{"formula": "La4N2O", "case": "(11-20)-oriented film, slab thickness of about 9 Å, surface indexed in the ordered cell", "xc": "HSE06", "work function Φ [eV]": 2.5}
{"formula": "tetragonal Ti6Ni3AgAl2", "sg": "I4mm", "xc": "EAM (force field)", "bulk modulus [GPa]": 93}